Calculated properties

At the PBEsol level, YZr2N3 (P-3m1) shows a lattice constant a of 3.275 Å, a lattice constant c of 8.064 Å, a density of 6.949 g/cm³ and a mean distance to the nearest neighbour of 2.299 Å.

According to HISS+SOC, KTlSeS (Ima2) has a calculated band gap of 2.38 eV.

At the PBEsol level, SrV2O6 (C2/m) (+0.8% biaxial strain in the (010) plane) (remark: without LO-TO splitting) shows a highest zone-center phonon frequency of 909 cm-1.

At the PBEsol level, Sc2HfIn3 (P4/mmm) shows a lowest optical phonon at the zone centre (negative if imaginary) of 65.31 cm⁻¹, a resistivity from phonons at 300 K (in the basal plane) of 19.24 μΩ cm, a resistivity from phonons at 300 K (along c) of 42.95 μΩ cm, an electron-phonon coupling constant λ of 0.224 and an electrons' mean free path at 300 K of 6.901 nm.